Calculated properties

## MoBeSiO6 [P1]
DFT-r2SCAN results
modulus of elasticity in shear: 35 GPa
Young's modulus: 83 GPa

## Nb5Te4 [I4/m]
DFT-r2SCAN results
modulus of elasticity in shear: 42 GPa
Young's modulus: 107 GPa

## rutile-type ZrO2 [P42/mnm]
r2SCAN+rVV10 results
modulus of elasticity in shear: 99 GPa
Young's modulus: 257 GPa
experiment: ZrO2 (monoclinic, P21/c): shear modulus 97 GPa (polycrystal, extrapolated to zero porosity); ZrO2 (phase not stated): Young's modulus 190 GPa (298 K)

## Ta4MnC5 [R-3m]
DFT-r2SCAN results
modulus of elasticity in shear: 200 GPa
Young's modulus: 487 GPa

## Co2Rh [Fd-3m]
DFT-r2SCAN results
modulus of elasticity in shear: 100 GPa
Young's modulus: 262 GPa

## Mn2BiTe [Pnma]
DFT-r2SCAN results
modulus of elasticity in shear: 21 GPa
Young's modulus: 54 GPa

## Al4Ga4Fe7 [P-43m]
DFT-PBEsol results
modulus of elasticity in shear: 88 GPa
Young's modulus: 226 GPa

## GeSiON2 [Cm]
DFT-r2SCAN results
modulus of elasticity in shear: 83 GPa
Young's modulus: 202 GPa